| compound | space group | system | lab value | method | remark | result |
|---|---|---|---|---|---|---|
| Ta2Co3NiSi4 | C222 | - | - | r2SCAN meta-GGA | - | compression modulus 227 GPa |
| CrHf2Pd | Fm-3m | - | - | DFT (PBEsol) | - | wavenumber of the lowest-lying optical phonon at the Brillouin zone centre (negative if imaginary) 147.8 cm⁻¹ |
| Mn2RuGa | P4/mmm | - | Mn2RuGa (C1b, F-43m): saturation moment per atom = 0.1 μB (cubic film) | WC | not the ground state | magnetic moment per atom 1.15 μB/atom |
| NaLiMnS2 | Cm | - | - | DFT (PBEsol) | - | magnetic moment per atom 0.00 μB/atom |
| ScSn2TaO6 | Fm-3m | - | - | DFT-LDA | - | V/N 12.8 A^3/atom |
| Ga4AlP5 | I-4m2 | at 1.5 gigapascals | - | DFT (PBEsol) | - | V/N 19.8 A^3/atom |
| monoclinic benzene (C6H6) | - | - | - | GLLB-SC | - | calculated lowest direct band-gap energy E_dir 6.685 eV |
| ZrRu2N | P4/nmm | constrained to the ZrNb2N lattice | - | PBEsol+DMFT | - | largest screened d-shell local moment in the paramagnetic phase 0.515 μB; largest instantaneous d-shell magnetic moment 1.683 μB; quasiparticle mass enhancement factor m*/m_b 1.574 |
| C5H7N11O6 | P-1 | - | - | rVV10 | without LO-TO splitting | highest-frequency Γ mode without LO–TO splitting 3421 cm⁻¹ |
| lithium hexafluorohafnate | P-31m | at 9 gigapascals | - | GW (G0W0 from HSE06) | - | calculated lowest direct band-gap energy E_dir 12.90 eV |
| LaCrS3 | R-3 | - | - | r2SCAN+rVV10 | doubtful: it includes the strain energy of another functional's geometry | heat of formation -1.79 eV atom⁻¹ |
| VNbO4 | Cmm2 | parallel spin alignment | - | DFT (PBEsol) | - | V/N 10.8 A^3/atom |
| AgInSn | F-43m | - | - | r2SCAN meta-GGA | - | compression modulus 62 GPa |
| C3Si | Pmma | +4.5% isotropic strain within the (001) plane | - | r2SCAN-L | - | strain energy per atom 55.50 meV/atom; mean in-plane stress σ_∥ (positive = tensile) 23.03 GPa |
| Li2BaCrO4 | I-42m | - | - | LC-ωPBE | - | polycrystalline shear modulus in the Voigt-Reuss-Hill approximation 32.35 GPa; Hill-averaged Young's modulus 86.17 GPa; elastic stiffness coefficient c11 139.8 GPa; elastic stiffness coefficient c12 71.15 GPa; elastic stiffness coefficient c13 56.12 GPa; elastic stiffness coefficient c33 126.0 GPa |
| PuTe | Pm-3m | - | - | vdW-DF2 | - | heat of formation -1.10 eV atom⁻¹ |